Computed values

When electron carriers in PtS<sub>2</sub> (space group R-3m) is calculated with HSE06 + SOC, the Seebeck coefficient S at room temperature and doping concentration 1e+18 cm⁻³ is -617 μV/K, the Seebeck coefficient S at room temperature and doping concentration 1e+19 cm⁻³ is -419 μV/K, the Seebeck coefficient S at room temperature and doping concentration 1e+20 cm⁻³ is -228 μV/K and the Seebeck coefficient S at room temperature and doping concentration 1e+21 cm⁻³ is -83 μV/K.

We ran HSE06 + SOC on electrons in AgNO2 (space group Imm2) and found that its Seebeck coefficient S at room temperature and doping concentration 1e+18 cm⁻³ is -648 μV/K, its Seebeck coefficient S at room temperature and doping concentration 1e+19 cm⁻³ is -451 μV/K, its Seebeck coefficient S at room temperature and doping concentration 1e+20 cm⁻³ is -258 μV/K and its Seebeck coefficient S at room temperature and doping concentration 1e+21 cm⁻³ is -95 μV/K.

When MgZn<sub>2</sub>O<sub>3</sub> (space group Cc) is calculated with r²SCAN, the wavenumber of the most intense infrared band is 410 cm⁻¹, the integrated molar absorption coefficient of the strongest IR band is 701 km/mol, the total infrared absorption intensity is 2976 km/mol and the maximum polar LO phonon wavenumber is 637 cm⁻¹.

We ran r²SCAN on PbZrO<sub>4</sub> (space group I4<sub>1</sub>md) (at a temperature of 600 K) and found that its 3rd-order/2nd-order force ratio in percent for thermal displacements with classical statistics is 22, its percentage contribution of four-phonon processes to the scattering of heat-carrying phonons is 11 and its coherence contribution to lattice thermal conductivity in percent is 15.

When sodalite-type Na<sub>4</sub>Ga<sub>3</sub>Ge<sub>3</sub>O<sub>12</sub>Cl is calculated with r²SCAN (remark: signs depend on the cell's orientation), the electro-optical coefficient r41 is -1.21 pm/V.

We ran r²SCAN on Nb<sub>4</sub>Co<sub>5</sub>Bi<sub>5</sub> (space group I-4) (at a temperature of 300 K) and found that its median phonon MFP for thermal transport is 100 nm, its median v<sub>g</sub> of heat-carrying phonons is 2.3 km s⁻¹ and its median phonon scattering time for heat-carrying modes is 41 ps.

We ran r2SCAN+rVV10 and r2SCAN on C<sub>6</sub>H<sub>16</sub>Cl<sub>2</sub>N<sub>2</sub>O<sub>3</sub> (space group P2<sub>1</sub>) and found that its elastic constant C<sub>44</sub> is 11.0 GPa, its elastic constant C<sub>55</sub> is 8.9 GPa, its elastic constant C<sub>66</sub> is 10.3 GPa, its elastic constant C<sub>15</sub> is 3.8 GPa, its elastic constant C<sub>25</sub> is 1.6 GPa and its elastic constant C<sub>35</sub> is -0.2 GPa.

When holes in CsNbF6 (space group R-3) is calculated with HSE06 + SOC (remark: The holes are so heavy that they may hop rather than move in bands, which the calculation assumes), the peak thermoelectric power factor per relaxation time at room temperature is 7.9 ×10¹⁰ W/(m K² s), the peak thermoelectric power factor per relaxation time at 600 K is 7.2 ×10¹⁰ W/(m K² s) and the peak thermoelectric power factor per relaxation time at 900 K is 6.7 ×10¹⁰ W/(m K² s).